Calculated properties

Q: What does r²SCAN give for Sc5O6 in C2/m?
A: The calculated density is 4.19 g/cm3, the energy relative to the most stable decomposition products is 82 meV atom⁻¹, the cohesion energy is 6.81 eV per atom and the D(E$_{F}$) is 0.36 per eV per atom.